DFT results

Formula, Space group, System, Method, Remark, Result, experiment
Cu₅Sb, C2/m, -, PET-MAD-S 1.6 (machine-learned potential), -, enthalpy of formation 0.10 eV per atom, -
Hf5Pd3, P4/mmm, -, r²SCAN-L, -, V/N 19.2 Å³/atom, -
Mg₂PbSe₄, I-42m, -, DFT-LDA, -, G_VRH 12.35 GPa; Hill-averaged Young's modulus 31.89 GPa; single-crystal elastic constant C11 29.16 GPa; single-crystal elastic constant C12 17.83 GPa; single-crystal elastic constant C13 26.51 GPa, -
Zr₃S₅Te, P31m, -, r²SCAN+SOC, -, electron band mass 0.65 m_e, -
SrCdO2, P3121, -, GGA-PBEsol, -, enthalpy of formation -1.86 eV per atom, -
CuGa₃As₂Se₂, P-4m2, at 4.5 GPa, rev-vdW-DF2, -, V/N 21.5 Å³/atom, -
Ba₂NF, R-3m, -, evGW0@r²SCAN, -, calculated energy band gap 2.03 eV, -
Hg₃STe₂, C2, -, r²SCAN0+SOC, -, calculated smallest direct gap 2.188 eV, -
BiGaF6, R-3, -1% biaxial strain in the (11-20) plane, GGA-PBEsol, -, lowest zone-center optical phonon frequency (negative if imaginary) 106.0 1/cm, -
FeNiSi8, Cmmm, -, GGA-PBEsol, -, elastic Debye temperature θD 620.1 K, -
MgIn₂SnN₄, I-42m, -, HSE12s, -, single-crystal elastic constant C13 124.2 GPa; single-crystal elastic constant C33 193.2 GPa; single-crystal elastic constant C44 102.1 GPa; Poisson's ratio (Voigt–Reuss–Hill average) 0.304; longitudinal wave speed cL in a polycrystal 6.169 km s⁻¹; vt (polycrystal) 3.273 km s⁻¹, -
ilmenite-type LiNbO₃, -, -1% biaxial strain in the (11-20) plane, M06-SX, -, calculated energy band gap 6.18 eV, "unstrained LiNbO3 (phase not stated): band gap 4.19 eV (6 K, indirect, optical absorption)"
Sc₄As₃Se, Pm-3m, -, GGA-PBEsol, -, V/N 19.8 Å³/atom, -
V₅Mo, P-3m1, +2.4% biaxial strain in the (0001) plane, HISS, doubtful: it relaxed to a cell whose proportions differ from the given one's by over 8%; without LO-TO splitting, maximum zone-center phonon frequency (no LO-TO splitting) 315 1/cm, -
BaCa2Mg, P4/mmm, -, r²SCAN, -, V/N 42.6 Å³/atom, -
ordered Mg₀.₅Cd₀.₅Te, Amm2, -, HSE, -, V/N 35.3 Å³/atom, -
Mg₂Cd₂Zn₂Se₃S₃, P1, -, HISS, -, electron band mass 0.20 m_e, -
Ba₂NbS₂Se₂, I4/mmm, -, PET-OMat-S (machine-learned potential), -, enthalpy of formation -1.59 eV per atom, -
Cs3ClBr2, P-3m1, -, DFT-LDA, -, electron band mass 0.34 m_e, -
GaAlNP, R3m, at 6 GPa, GGA-PBEsol, -, lowest zone-center optical phonon frequency (negative if imaginary) 110.7 1/cm, -
ordered PbSe₀.₇₅S₀.₂₅, Cm, -, r²SCAN, -, V/N 37.3 Å³/atom, -
MgZnTiSnO₆, R3, -, GGA-PBEsol, -, hole conductivity effective mass (directional harmonic mean) 1.474 m_e; G_VRH 60.82 GPa; Hill-averaged Young's modulus 161.2 GPa; single-crystal elastic constant C11 290.8 GPa; single-crystal elastic constant C12 136.8 GPa; single-crystal elastic constant C13 84.99 GPa, -
ordered ZnS₀.₄Se₀.₂Te₀.₄, I-4m2, -, r²SCAN, -, electron band mass 0.15 m_e, -
MnSb₂, I4/mcm, -, GGA-PBEsol, doubtful, spin polarization ratio near the Fermi energy -13.12 %, -